B4 MgSe, (11-20) surface, film 4.2 angstroms in thickness by PBEsol+D3 → EA 3.27 eV
3R-WS2 (R3m), sheet, 5 layers by rVV10 (remark: doubtful) → EA 4.06 eV
Al2NP (P3m1), (11-20) surface, 5.2 Å film by HSE06 → EA 3.58 eV
Hf2TiSnS8, nanosheet by HSEsol → EA 5.49 eV
orthorhombic Na2PdAs2 (Cmcm), (100) surface, film 12.0 angstroms in thickness by PBE → EA 2.98 eV
CdO, (001)-oriented film, approximately 12 Å thick, with Zn on the outermost Cd sites by r²SCAN → EA 5.71 eV
Ga4Te2SeS, nanosheet by PBEsol (remark: doubtful) → EA 3.92 eV
trigonal MgCd2PAs (P3m1), (11-20) surface, film 4.2 angstroms in thickness by revPBE → EA 3.76 eV
hematite (Fe2O3), (0001) surface, film 8.8 angstroms in thickness by r²SCAN → EA 3.62 eV; vs observed: Fe2O3 (α, R-3c): electron affinity 4.5 eV
trigonal ScGaN2 (P3m1), (11-20) surface, film 5.0 angstroms in thickness by PBE → EA 2.54 eV
tetragonal In2Te5 (I4/m), (100) surface, film 12.0 angstroms in thickness by PBE → EA 4.35 eV
SnPtSe4, nanosheet by r²SCAN → EA 4.72 eV
Mo2SeS3, nanosheet by PBE → EA 4.03 eV
2H-WSSe, nanosheet, 1L by vdW-DF-cx (remark: doubtful) → EA 3.39 eV
trigonal Hg3SSeTe (P3m1), (11-20) surface, film 6.7 angstroms in thickness by PBEsol → EA 4.47 eV
rhombohedral Sb2S3 (R-3m), nanosheet, 3-layer by PBE+D3(BJ) → EA 5.13 eV